| Formula | Symmetry | Method | Remark | Result |
|---|---|---|---|---|
| Tl2HAsO4 | P1 | HSE06 hybrid DFT | - | calculated direct band gap 4.25 eV; calculated band-gap energy (incl. SOC) 3.36 eV; calculated direct band gap with SOC 4.07 eV |
| KSe3SiTl | C2/m | HSE06 hybrid DFT | - | calculated direct band gap 2.75 eV; calculated band-gap energy (incl. SOC) 2.35 eV; calculated direct band gap with SOC 2.69 eV |
| AcF2I | P-3m1 | r²SCAN+rVV10 | - | calculated direct band gap 4.86 eV; calculated band-gap energy (incl. SOC) 4.50 eV |
| olivine-type sodium fluoroberyllate | - | HSE06 hybrid DFT | - | calculated direct band gap 9.14 eV; calculated band-gap energy (incl. SOC) 9.14 eV |
| Cs2VBr5 | I4mm | HSE06 hybrid DFT | - | calculated direct band gap 2.66 eV |
| NaCaSb | P-62m | HSE06 hybrid DFT | - | calculated direct band gap 1.51 eV; calculated band-gap energy (incl. SOC) 1.38 eV; calculated direct band gap with SOC 1.38 eV |
| Br3Er2H2I | P3m1 | HSE06 hybrid DFT | 4f levels left out | calculated direct band gap 4.11 eV; calculated band-gap energy (incl. SOC) 3.78 eV; calculated direct band gap with SOC 3.78 eV |
| titanium sesquisulfide | C2/c | HSE06 hybrid DFT | - | calculated direct band gap 0.80 eV |